DFT results

Formula	Case	Functional	Remark	Et − Ev (0/-2), 4H-SiC [eV]	ε(0/-2) relative to the conduction band minimum of 4H-SiC, measured downward [eV]	Thermodynamic transition level ε(0/-2) relative to the valence band maximum of amorphous SiO₂ [eV]	Trap depth below the conduction band of amorphous SiO₂, 0/-2 transition [eV]
C vacancy near the SiO₂/4H-SiC(11̄00) interface	4-fold Si-coordinated site in 4H-SiC, 2.0 Å away from interface 1	HSE06	one site in one model; this method missed its lab check	2.89	0.25	5.04	2.43